Calculated properties

Fr2SeCl4 (I4/mmm, no. 139)
functional: r²SCAN+rVV10
ΔEf: -1.50 eV per atom

CaEuAuBi (F-43m, no. 216)
functional: r²SCAN+rVV10
ΔEf: -0.95 eV per atom

CaRhPtGe2 (I-4m2, no. 119)
functional: r2SCAN meta-GGA
ΔEf: -0.82 eV per atom

C4H12Cl4N2Pt (Cmce, no. 64)
functional: r²SCAN+rVV10
ΔEf: -0.42 eV per atom